HfS2 (P-3m1); DFT (r2SCAN); magnetic moment: 0.00 μ_B/atom
Be8Cd15O24Ru (P1, triclinic); r²SCANh (remark: the magnetic order is undecided); magnetic moment: 0.08 μ_B/atom